Simulation summary

- BaC2 (C2/c): HSE06 mean bond length between the Ba site and its 10 nearest neighbours 3.204 Å